DFT results

Crystal & Case & Theory & Remark & Enthalpy at 298 K relative to the separated reactants [kJ/mol] \\
\hline
product complex (PC) for the ligand exchange MoO2F2(g) + Si2H6(g) → MoH(O)2F(g) + SiH3SiH2F(g) & singlet spin state & PBE0-D3(BJ)//ωB97X-D3(BJ) & not checked against measurements & -10.0 \\
product complex of the gas-phase reaction Ru(cyclo[CHCHCHCHN])(EtCp) + SiH(NH2)3 → RuH(cyclo[CHCHCHCHN]) + Si(NH2)3(cyclo[C(CH2CH3)CHCHCHCH]) & singlet; second reactant: a molecular model of a hydride on nitride; surface modeled: silicon nitride & r²SCAN-D4//ωB97X-D3(BJ) & not checked against measurements & 76.9 \\
encounter complex in the gas-phase protolytic reaction of RuOF4 with N2H4 yielding RuO(NH2NH)F3 and HF & singlet spin state & ωB97M-V//ωB97X-D3(BJ) & not checked against measurements; spin-contaminated & -105.4 \\
intermediate species in the vapor-phase ligand exchange of RuCl2(CO)3 with BH3 producing RuHCl(CO)3 and BH2Cl & singlet spin state, old bonds retained alongside the new & PW6B95-D3(BJ)//ωB97X-D3(BJ) & not checked against measurements & -173.2 \\